Simulation summary

Task: estimate the harmonic transition-state theory on optB88-vdW//rev-vdW-DF2 result for CF2O* → CFO* + F* on Rh(111) (remark: the same calculation in rev-vdW-DF2 missed its lab check on barriers; no saddle was found on the path).
Answer: log10 of the rate constant of the forward reaction in s⁻¹ at 200 °C 12.5, log10 of the rate constant of the forward reaction in s⁻¹ at 300 °C 12.8, log10 of the rate constant of the forward reaction in s⁻¹ at 400 °C 13.0, log10 of the site-normalized backward rate constant in s⁻¹ at unit coverages, 300 °C 6.8 and log10 of the reaction probability per gas-surface collision at 300 °C -0.1

Q: What does ωB97M-V/SMD//B3LYP-D4 give for the aqueous cleavage of the Si-O bond of Si(CH3)3-OSi(OH)3 (a cluster model of a silylated oxide or low-k film) by NH2O⁻ (3 further explicit waters, etchant at 1 mol/L, associative path) (remark: this method missed its lab check)?
A: The Gibbs free energy of the reactant complex relative to the separated reactants at 25 °C is -25.3 kJ mol⁻¹, the G(TS1) − G(separated reactants) for Si–O formation at 25 °C is 65.5 kJ mol⁻¹, the free energy of the adduct intermediate relative to the isolated reactants at 25 °C is 40.4 kJ mol⁻¹, the ΔG of TS2 vs. separated reactants (Si–O cleavage, 25 °C) is 54.9 kJ mol⁻¹ and the product-complex free energy at 25 °C, referenced to the free reactants is 9.1 kJ mol⁻¹.

Q: What does PBEsol give for wurtzite BeO with Zn on 8.33% of the cation sites (stress-free, one quasi-random Be44Zn4O48 cell) (remark: not checked against measurements)?
A: The kt² is 0.7 %.

Q: What does transition-state theory on r2SCAN+rVV10 give for tricarbonyl(cycloheptatriene)molybdenum adsorbed on amorphous MoO3 with 4.1 OH/nm² (model of the native oxide on Mo) (1.46 nm² periodic slab, gas held at 10 Pa) (remark: not checked against measurements; an electron probably moves on adsorption; one patch of a glass that a learned potential made)?
A: The log₁₀ of the equilibrium fractional surface coverage of the undissociated molecule at 250 °C, reactions excluded is -4.0.

Q: What does RPBE//rev-vdW-DF2 give for the reaction CH3NH2* → CH2NH2* + H* on Si-terminated NbSi2(10-12) (remark: not checked against measurements; the surface itself rearranges)?
A: The reaction energy E_rxn, non-interacting separate adsorbates is -0.06 eV.

Task: estimate the r2SCAN+rVV10 result for the reaction O-H* + SiMe3(OMe) → O-SiMe3* + MeOH (SiMe3(OMe) = methoxytrimethylsilane) on amorphous Al2O3 with 7.2 OH per nm² (1.11 nm² cell) (remark: this method missed its lab check on barriers; crowded by its periodic images; one patch of a glass that a learned potential made; the slab has a lower form).
Answer: ΔE‡ (from the adsorbed state) 1.34 eV and saddle-point energy relative to the isolated reactants 0.15 eV

Task: estimate the transition-state theory on ωB97M-V//r2SCAN+rVV10 result for the reaction N-H* + Ru(EtCp)2 → N-Ru(EtCp)* + EtCpH (Ru(EtCp)2 = bis(ethylcyclopentadienyl)ruthenium) at a full inhibitor layer of HCOOH (bound by HCOOH + NH2* → CHO2* + NH3; 4.3 per nm²), less one molecule per cell, on amorphous Si3N4 with 4.3 NH2 and 4.3 NH per nm² (1.16 nm² cell, gas at 10 Pa) (remark: not checked against measurements; an unconfirmed saddle; crowded by its periodic images; its edge-sharing tetrahedra may be unusually reactive; one patch of a glass that a learned potential made; the slab has a lower form; with estimated vibrations).
Answer: E_a(from adsorbed state, 250 °C) in the Arrhenius rate law 3.19 eV and log k (base 10, k in s⁻¹) for the surface reaction from the adsorbed state at 250 °C -17.8

Task: estimate the rev-vdW-DF2 result for the band of the Si-O stretch of OH bonded to Si (mixed with the motion of the slab's own bonds; bend of OH bonded to Si; 3 modes per cell) at the reacting site after the step Hf-O-H* + HfCl4 → Hf-O-HfCl3* + HCl (earlier: HfCl4 binds at O-H and loses Cl as HCl, then H2O replaces the grafted group's Cl with OH, releasing HCl (three times)) on α-cristobalite SiO2(101) with a single-silanol density of 4.9 nm⁻² (slab model with a cell area of 1.6 nm²) (remark: the product may have lower forms).
Answer: mean internuclear distance r of the bonds taking part in the stretch 1.632 Å